PBE run on Ni4AlSi [P-6m2] finished: mean atomic volume = 11 Å³ per atom
PBEsol run on Ti5VO10 [Amm2], +3% (001) biaxial strain finished: magnetic moment = 0.2 μB per atom
rSCAN run on TaWCr2P4 [Amm2], at 6 GPa finished: electronic DOS in a window of about ±0.2 eV centered on the Fermi energy = 0.377 states/eV per atom
PBE run on CoAg3Cu2 [P4mm] finished: heat of formation = 0.2 eV atom⁻¹
r2SCAN run on SbGaP2 [P-4m2] finished: mean atomic volume = 25 Å³ per atom
revPBE run on CuO (copper(II) oxide), ultrathin sheet finished: workfunction = 4.7 eV
PET-OMAD-S (machine-learned potential) run on Ta2O5 [Pmmn], -1.5% uniaxial strain along [010] (remark: doubtful) finished: energy difference ΔE with respect to the unstrained lattice = 2.407 meV/atom, stress along the uniaxial loading direction (positive for tension) = -3.626 GPa
MACE-MPA-0 (machine-learned potential) run on B3Sb2As [Imm2], +1.5% biaxial strain in the (001) plane, other dimensions held finished: energy difference ΔE with respect to the unstrained lattice = 5.798 meV/atom, average of the two in-plane principal stresses (tension taken as positive) = 3.538 GPa
PBE+D3(BJ) run on MgGePBi [R3m] (remark: doubtful) finished: electronic DOS in a window of about ±0.2 eV centered on the Fermi energy = 0.366 states/eV per atom
MS2 run on Na2PdI6 [I4/mmm] (remark: doubtful: it includes the strain energy of another functional's geometry) finished: heat of formation = -0.7 eV atom⁻¹
PBEsol run on B1 indium(III) phosphide finished: volumetric mass density = 5.950 g/cc, ⟨dNN⟩ = 2.730 Å, unit-cell edge length a = 5.460 Å, minimum pair distance r_min around In sites = 2.730 Å [measured: InP (cubic -43m, F-43m): density 4787 kg/m³]
GFN1-xTB (tight binding) run on NbWS4 [P-6m2], -1% biaxial strain in the (0001) plane finished: electronic DOS in a window of about ±0.2 eV centered on the Fermi energy = 0.715 states/eV per atom, energy difference ΔE with respect to the unstrained lattice = 1.806 meV/atom, average of the two in-plane principal stresses (tension taken as positive) = -1.970 GPa
PBEsol run on Cu2GaAlO4 [P-3m1], +1.2% (10-10) biaxial strain finished: mean atomic volume = 11 Å³ per atom
HSEsol run on CdMn2O4 [Fddd] finished: calculated electronic band gap = 2.8 eV
rev-vdW-DF2 run on BN (boron nitride) [P-6m2], +3% equibiaxial strain in (0001), other strain components zero (remark: doubtful: the k-points may have missed a band edge, or a crossing of bands) finished: conduction-band effective mass = 0.83 m_0
SevenNet-0+D3(BJ) (machine-learned potential) run on ordered Ge0.5Si2.5N4 [Pm], -2.4% equibiaxial strain in (001), other strain components zero finished: energy difference ΔE with respect to the unstrained lattice = 21.57 meV/atom, average of the two in-plane principal stresses (tension taken as positive) = -13.97 GPa